First-principles data

Q: What does r2SCAN meta-GGA give for orthorhombic Mg2NiRhGe2 (Ibam, No. 72)?
A: The color coordinate L* is 75, the a* coordinate in CIELAB color space is -5, the color parameter b* is 12 and the CIELAB chroma is 13.

Q: What does r2SCAN meta-GGA give for La2Pd3Zn4In (P-4m2)?
A: The color coordinate L* is 80, the a* coordinate in CIELAB color space is 1, the color parameter b* is 6 and the CIELAB chroma is 7.

Task: estimate the r2SCAN meta-GGA result for monoclinic Sc6PtAs2S3 (C2/m, No. 12).
Answer: color coordinate L* 64, a* coordinate in CIELAB color space -2, color parameter b* 0.00 and CIELAB chroma 2

Q: What does r2SCAN meta-GGA give for tetragonal Pt7Ga2Sn (I4/mmm, No. 139)?
A: The color coordinate L* is 82, the a* coordinate in CIELAB color space is 0.00, the color parameter b* is 1 and the CIELAB chroma is 2.